Computed values

At the DFT (PBEsol) level, Ag2Cd [I4/mmm] shows a cell volume per atom of 17.7 A^3/atom.
According to DFT (r2SCAN), CaPb2 [P63/mmc, no. 194] has a mean density of states in a window of roughly ±0.4 eV centred on E_F of 0.377 states/eV per atom and a highest Γ-point phonon frequency of the simulation cell of 170.9 cm⁻¹.
According to EAM (force field), FeCoNi2 [Pmm2, no. 25] has a cell volume per atom of 11.1 A^3/atom.
At the PBEsol+D3(BJ) level, AlB3N4 [Pmm2, no. 25] shows a theoretical smallest direct gap of 2.677 eV.
According to revPBE, Mg2Mn4S5Se [P3m1, no. 156] (remark: doubtful: it includes the strain energy of another functional's geometry) has a formation enthalpy of -0.82 eV/atom.
According to MACE-MPA-0 (machine-learned potential), Hg2SeTe [P3m1] has a lowest optical phonon frequency at Γ (imaginary shown as negative) of 25.01 cm⁻¹.
At the DFT-LDA level, Mo2Se3Te [P3m1, no. 156] (ε_biax = +1.6% in the (0001) plane, all other strains zero) shows a reciprocal of the direction-averaged inverse hole effective mass of 1.067 m0.
According to SevenNet-0 (machine-learned potential), neodymium monoantimonide [I4/mmm, no. 139] (shear strain of +4.5% between the [100] and [001] directions) has a strain energy per atom of 2.490 meV per atom and a shear stress of 0.556 GPa.